{"compound": "BaW6Br11Cl3", "space_group": "R3", "method": "HSE06", "calculated E_gap [eV]": 4.0}